{"compound": "Zn7MgS4Se4", "space_group": "P3m1", "system": "neutral sulfur vacancy (site 3 of 4), 48-atom cell, from the pure elements", "method": "DFT (PBEsol)", "formation enthalpy [eV]": 3.77}
{"compound": "SrO3 (100) surface", "space_group": "Aea2", "system": "11.7 Å film", "method": "EV93", "electron affinity χ [eV]": 1.42}
{"compound": "BaGaGeH", "space_group": "P3m1", "system": "neutral Ge interstitial, 36-atom cell, from the pure elements", "method": "HSE06 hybrid DFT", "remark": "doubtful: it includes the strain energy of another functional's geometry", "formation enthalpy [eV]": 4.09}
{"compound": "wurtzite GaP", "system": "nickel substituting for gallium, 1 in 18", "method": "HSEsol", "remark": "doubtful", "total spin moment per cell [μB]": 3, "maximum atom-resolved spin moment [μB]": 1.220}